DFT results

Q: What does DD-r2SCAN give for Cu at an interstitial site paired with a Si-on-Hf substitution in monoclinic HfO₂ (energetically preferred configuration in each charge state) (remark: not checked against measurements)?
A: The relaxation volume (charge +1, Fermi level at the valence band top) is -1.7 Å³, the relaxation volume (charge +1, Fermi level at the conduction band bottom) is -0.5 Å³, the slope of the formation energy with tensile biaxial strain in the (001) plane (charge +1, Fermi level at the valence band top) is 188 meV/% and the slope of the formation energy with tensile strain under uniaxial stress along [100] (charge +1, Fermi level at the valence band top) is 89 meV/%.

Q: What does HSE06 hybrid DFT give for Ni at an interstitial site in GaN (most stable configuration on the diffusion path) (remark: a rival form or path lies close; not checked against measurements)?
A: The relaxation volume (charge +2, Fermi level at the valence band top) is 9.9 Å³ and the relaxation volume (charge +2, Fermi level at the conduction band bottom) is 22.1 Å³.

Q: What does HSE06 hybrid DFT give for Ir at an interstitial site in 4H-SiC (energetically preferred configuration in each charge state) (remark: not checked against measurements)?
A: The relaxation volume (charge +1, Fermi level at the valence band top) is 20.7 Å³, the relaxation volume (charge +1, Fermi level at the conduction band bottom) is 21.0 Å³, the slope of the formation energy with tensile biaxial strain in the (001) plane (charge +1, Fermi level at the valence band top) is -550 meV/%, the slope of the formation energy with tensile strain under uniaxial stress along [100] (charge +1, Fermi level at the valence band top, minimum over orientations) is -229 meV/% and the slope of the formation energy with tensile strain under uniaxial stress along [100] (charge +1, Fermi level at the valence band top, maximum over orientations) is -212 meV/%.

Q: What does r2SCAN meta-GGA give for a Ti-on-Si antisite defect in C54 TiSi₂ (No. 70) (remark: not checked against measurements)?
A: The relaxation volume is 5.7 Å³, the slope of the formation energy with tensile biaxial strain in the (001) plane is -29 meV/% and the slope of the formation energy with tensile strain under uniaxial stress along [100] is -25 meV/%.

Q: What does r2SCAN meta-GGA give for In on Si's site next to interstitial Co in diamond cubic Si (Fd-3m) (in its lowest form at each charge)?
A: The relaxation volume (charge 0) is 12.9 Å³, the slope of the formation energy with tensile biaxial strain in the (001) plane (charge 0) is -99 meV/%, the slope of the formation energy with tensile strain under uniaxial stress along [110] (charge 0, minimum over orientations) is -61 meV/% and the slope of the formation energy with tensile strain under uniaxial stress along [110] (charge 0, maximum over orientations) is -32 meV/%.

Task: estimate the GGA-PBEsol result for Be on a lattice site in hcp Co (remark: the same calculation in RPBE missed its lab check).
Answer: relaxation volume -2.5 Å³, slope of the formation energy with tensile biaxial strain in the (001) plane 58 meV/% and slope of the formation energy with tensile strain under uniaxial stress along [100] 17 meV/%

Task: estimate the r2SCAN meta-GGA result for Y on a lattice site in Al (remark: the same calculation in PBEsol missed its lab check).
Answer: relaxation volume 17.9 Å³, slope of the formation energy with tensile biaxial strain in the (111) plane -122 meV/% and slope of the formation energy with tensile strain under uniaxial stress along [100] -35 meV/%

Q: What does RPBE give for a vacancy paired with Ru on a lattice site in Ag (most stable configuration on the diffusion path) (remark: a rival form or path lies close; the same calculation in PBEsol missed its lab check)?
A: The relaxation volume is -9.5 Å³.

Q: What does HSE06 hybrid DFT give for an Y-on-Si substitution in quartz (SiO₂) (No. 154) (energetically preferred configuration in each charge state) (remark: not checked against measurements)?
A: The relaxation volume (charge 0) is 21.2 Å³.

Q: What does r2SCAN meta-GGA give for H at an interstitial site in anatase (TiO₂) (most stable configuration on the diffusion path) (remark: a rival form or path lies close; not checked against measurements)?
A: The relaxation volume (charge +1, Fermi level at the valence band top) is 2.9 Å³ and the relaxation volume (charge +1, Fermi level at the conduction band bottom) is 2.3 Å³.

Q: What does DD-r2SCAN give for F at an interstitial site paired with an Al-on-Ga substitution in ZnGaInO₄ (No. 10) (no cation disorder, lowest-energy defect geometry at each charge) (remark: not checked against measurements)?
A: The relaxation volume (charge -1, Fermi level at the valence band top) is 3.3 Å³, the relaxation volume (charge -1, Fermi level at the conduction band bottom) is -0.4 Å³, the slope of the formation energy with tensile biaxial strain in the (001) plane (charge -1, Fermi level at the valence band top) is -215 meV/% and the slope of the formation energy with tensile strain under uniaxial stress along [100] (charge -1, Fermi level at the valence band top) is -34 meV/%.

Q: What does r2SCAN meta-GGA give for Li at an interstitial site paired with a Cu-on-Zn substitution in ZnO (energetically preferred configuration in each charge state) (remark: not checked against measurements)?
A: The relaxation volume (charge +1, Fermi level at the valence band top) is 5.7 Å³, the relaxation volume (charge +1, Fermi level at the conduction band bottom) is 7.3 Å³, the slope of the formation energy with tensile biaxial strain in the (001) plane (charge +1, Fermi level at the valence band top) is -55 meV/%, the slope of the formation energy with tensile strain under uniaxial stress along [100] (charge +1, Fermi level at the valence band top, minimum over orientations) is -37 meV/% and the slope of the formation energy with tensile strain under uniaxial stress along [100] (charge +1, Fermi level at the valence band top, maximum over orientations) is 1 meV/%.

Q: What does DD-r2SCAN give for W on a lattice site in C (No. 227) (energetically preferred configuration in each charge state)?
A: The relaxation volume (charge 0) is 15.2 Å³, the slope of the formation energy with tensile biaxial strain in the (001) plane (charge 0) is -795 meV/% and the slope of the formation energy with tensile strain under uniaxial stress along [110] (charge 0) is -393 meV/%.

Task: estimate the HSE06 hybrid DFT result for Mn at an interstitial site in GaAs (most stable configuration on the diffusion path) (remark: the same calculation in r2SCAN missed its lab check).
Answer: relaxation volume (charge +2, Fermi level at the valence band top) 19.3 Å³ and relaxation volume (charge +2, Fermi level at the conduction band bottom) 56.8 Å³

Q: What does GGA-PBEsol give for B at an interstitial site in W (most stable configuration on the diffusion path) (remark: this method missed its lab check)?
A: The relaxation volume is 9.4 Å³.

Task: estimate the DD-r2SCAN result for a P-on-Si substitution paired with a B-on-Si substitution in beta-Si₃N₄ (energetically preferred configuration in each charge state) (remark: not checked against measurements).
Answer: relaxation volume (charge 0) -10.0 Å³, slope of the formation energy with tensile biaxial strain in the (001) plane (charge 0) 261 meV/%, slope of the formation energy with tensile strain under uniaxial stress along [100] (charge 0, minimum over orientations) 69 meV/% and slope of the formation energy with tensile strain under uniaxial stress along [100] (charge 0, maximum over orientations) 85 meV/%